DFT results

the reaction Si2H6* → 2 SiH3* on Sc/Si-terminated ScSi(010) (axes c < a < b) by rev-vdW-DF2 (remark: the barrier may be too low, as DFT didn't follow the whole path; an earlier saddle may be higher; the saddle is mainly another motion than the bond's breaking) → TS bond distance of the cleaving Si–Si bond 3.72 angstrom, ν_imag of the transition state (magnitude, slab frozen) 34 cm⁻¹, q_ads(TS), net Bader charge -1.42 e, zero-point vibrational energy correction to the forward reaction barrier -0.05 eV
Ruddlesden-Popper Ca2HfO4, (001) film at -2% biaxial strain, space group Pbca, the ideal Ruddlesden-Popper cell's axes a ≤ b by LDA (remark: the same calculation in r2SCAN+rVV10 missed its lab check; r2SCAN+rVV10 missed a lab check of how strain shifts anatase's soft mode) → soft TO mode frequency for E ∥ a 81 cm⁻¹, soft-mode frequency along the b axis 81 cm⁻¹, soft-mode wavenumber along c 198 cm⁻¹, relative contribution of the soft mode to the lattice dielectric constant along a 0.19, fractional soft-mode contribution to ε_ion along b 0.19, fractional soft-mode contribution to ε_ion along c 0.40
Re adatom on free-standing 1L 1H-MoSe₂ with one V_Mo point defect, adsorbed state, relaxed by r2SCAN+rVV10 (remark: this method missed its lab check) → atom–sheet distance, measured from the sheet's mid-plane 0.00 angstrom
amorphous SiO2 with 4.1 OH per nm², reaction [C4H9O3P]H* + HfCl4 → [C4H9O3P]HfCl3* + HCl at a full inhibitor layer of butylphosphonic acid (bound by BuPO3H2 + OH* → PC4H10O3* + H2O; 3.4 per nm²), 1.45 nm² cell by ωB97M-V//r2SCAN+rVV10 (remark: not checked against measurements; a chelated product may be lower; one patch of a glass that a learned potential made; the slab has a lower form) → E(adsorbed products) − E(separated reactants) -1.50 eV
protonolysis reaction AlF₃(g) + HCl(g) → AlClF₂(g) + HF(g) by PBE0-D3(BJ)//ωB97X-D3(BJ) → ΔH_rxn at 298 K 18.9 kJ/mol
wurtzite ZnO (space group P63mc), Ni on Zn's site, charge +1, spin 3/2, about C3v symmetry, nucleus: Ni with 4 O at 1.86 to 1.87 Å, part of the defect and with the most spin by HSE06 (remark: transition-metal guests' couplings missed their lab check; much of the isotropic part may be the PAW potential's error; the orbital term is left out, and may be large) → principal component of A(⁶¹Ni) with the smallest absolute value 72.9 MHz, intermediate-magnitude principal value of the ⁶¹Ni hyperfine tensor 72.9 MHz, ⁶¹Ni A-tensor principal value of greatest magnitude 77.7 MHz, core-polarisation contribution to a_iso(⁶¹Ni) 67.0 MHz
splitting of surface-bound CH₂ into surface-bound CH and one hydrogen adatom on the molybdenum/silicon-terminated (110) face of tetragonal MoSi₂ by RPBE//rev-vdW-DF2 (remark: not checked against measurements) → reaction energy E_rxn, non-interacting separate adsorbates -0.41 eV
F adatom overlayer on Mo(321), simulation cell of 1.11 nm² in the surface plane by rev-vdW-DF2 → eΦ at an adsorbate coverage of 17.1 per nm² 6.50 eV, layer-averaged Bader charge of the adsorbates at a surface density of 17.1 nm⁻² -0.64 e, eΦ at an adsorbate coverage of 18.0 per nm² 6.65 eV, layer-averaged Bader charge of the adsorbates at a surface density of 18.0 nm⁻² -0.63 e
bare Cu(111) slab, reaction RuO4 → RuO3* + O* at a full inhibitor layer of pyrrole (bound by pyrrole → C4H4N* + ½ H2; 4.0 per nm²), less one molecule per cell,, 1.48 nm² surface unit cell, gas-phase pressure of 10 Pa by transition-state theory on r2SCAN+rVV10 (remark: not checked against measurements; a structure isn't fully relaxed; with estimated vibrations) → log10 of the reverse rate constant in s⁻¹ at 250 °C 8.9
Si(100)-(2×1), with one H on each dimer atom, reaction Si-H* + Ge2H6 → Si-GeH3* + GeH4, 1.18 nm² cell, gas at 10 Pa by transition-state theory on ωB97M-V//r2SCAN+rVV10 (remark: r2SCAN+rVV10 missed its lab check on sticking probabilities; with estimated vibrations) → log10 of the rate constant from the adsorbed state in s⁻¹ at 250 °C -13.5
conversion of adsorbed Al(CH₃)₂Cl₂ and adsorbed Ir(CO)₃ into adsorbed Ir(CH₃)(CO)₃ and adsorbed Al(CH₃)Cl₂ on Al/Ir-terminated IrAl(110) by harmonic transition-state theory on r2SCAN+rVV10//rev-vdW-DF2 (remark: the same calculation in rev-vdW-DF2 missed its lab check on barriers; further bonds break past the saddle) → common logarithm of the rate constant of the forward reaction in s⁻¹ per site, at 200 °C and unit coverages -0.9, common logarithm of the rate constant of the forward reaction in s⁻¹ per site, at 300 °C and unit coverages 1.7, common logarithm of the rate constant of the forward reaction in s⁻¹ per site, at 400 °C and unit coverages 3.5, base-10 logarithm of the per-site reverse rate constant in s⁻¹ at 300 °C and unit coverages -4.1
S segregated at the Σ3 (111)[1-10] symmetric tilt grain boundary in fcc Rh, 0.75 nm² per solute atom by PBEsol (remark: only its sign in r2SCAN was checked against measurements) → Rice-Wang change in cleavage work per impurity atom (negative when embrittling), impurity at its minimum-energy site on either cleaved surface -3.36 eV
a-Al₂O₃ with a surface OH coverage of 7.2 per nm², reaction Mo(C6H6)2 → Mo(C6H6)* + C6H6 at a full inhibitor layer of acetylacetone (enol) (bound by Hacac + OH* → C5H7O2* + H2O; 3.6 per nm²), lateral cell area: 1.11 nm² by rev-vdW-DF2//r2SCAN+rVV10 (remark: not checked against measurements; a structure isn't fully relaxed; one patch of a glass that a learned potential made; the slab has a lower form) → E(adsorbed products) − E(separated reactants) 0.74 eV, reaction energy between isolated reactants and isolated products 1.22 eV
bixbyite indium sesquioxide (space group Ia-3), hydrogen–oxygen defect pair (Hᵢ–Oᵢ), charge +1, C1 symmetry, local vibrational mode: the 2nd highest of 4, a bend or wag of H across its bond to O by HSE06 at r2SCAN's lattice → ω_harm (80-site cell, 1 k-point) 1355 cm⁻¹
clean (001) surface of silicon with 2×1 periodicity, reaction AsH3(g) → AsH2* + H* (dissociative adsorption) at the two atoms of one dimer (bare Ge and bare Ge), 2.36 nm² slab cell by transition-state theory on rev-vdW-DF2//r2SCAN+rVV10 (remark: r2SCAN+rVV10 missed its lab check on barriers; the adsorbed state is at another site) → log10(k/s⁻¹) from the adsorbed state at 400 °C 6.9, log10(k/s⁻¹) from the adsorbed state at 600 °C 8.2, log10(k/s⁻¹) from the adsorbed state at 800 °C 9.0, log10(k/s⁻¹) from the adsorbed state at 1000 °C 9.6
HfO₂(-111) (monoclinic, hydroxylated, 2.3 terminal OH nm⁻² + 2.3 bridging OH nm⁻²), surface O atom (bonded to 2 Hf, and to Hf of the adsorbate; 0.6 Å below the adsorbate-free surface's top heavy atom) beside the adsorbed product of the step O-H* + O-Hf(OH)3* → (O)2Hf(OH)2* + H2O (earlier: HfCl4 binds at O-H and loses Cl as HCl, then H2O replaces the grafted group's Cl with OH, releasing HCl (three times)), adsorbed at a surface density of 0.76 × 10¹⁴ per cm² by PBEsol ΔSCF on r2SCAN+rVV10 geometries (remark: its lab check passed, but had no case like this; the product may have lower forms) → O 1s core-electron binding energy (CEBE) from the adsorbate-free substrate's vacuum level on a scale anchored to one measured line 535.70 eV, binding energy offset of the oxygen 1s photoemission peak from the substrate's own peak 0.35 eV